First-principles data

H-terminated Ge(110) (one H per surface Ge atom), etch step (*Ge)(*GeH)2GeH + NH3(g) → (*GeH)2GeH(NH2) + *GeH (NH3 breaking the Ge-Ge back bond), 1.36 nm² cell by r2SCAN+rVV10 (remark: not checked against measurements) => adsorption energy before reaction (negative if bound) -0.16 eV, reaction energy (from the separated reactants to the product) 0.86 eV, reaction energy (from the separated reactants to the product, at the best site found) 0.79 eV